Computed values

compound; space group; functional; volume [Å3/atom]
Ga1 Hg2 Y3; P4/mmm, #123; mBEEF; 24.7